Hg<sub>4</sub>BaF<sub>12</sub> (space group Im-3m) by r²SCAN => electrons per atom (filled shells, Ba 5p) 6.0, band centre from the Fermi level (filled shells, Ba 5p) -9.81 eV, electrons per atom (filled shells, Hg 5d) 9.7, band centre from the Fermi level (filled shells, Hg 5d) -4.67 eV, electrons per atom (filled shells, F 2p) 5.7, band centre from the Fermi level (filled shells, F 2p) -2.71 eV
InAcLaN<sub>3</sub> (space group P2<sub>1</sub>/m) by r²SCAN => electrons per atom (filled shells, N 2p) 4.0, band centre from the valence band top (filled shells, N 2p) -1.62 eV